Calculated properties

the gas-phase dissociation Si(OH)(OMe)3 → Si(OMe)3 + OH / r2SCAN-D4//ωB97X-D3(BJ) (remark: not checked against measurements) / bond dissociation energy at 0 K 5.62 eV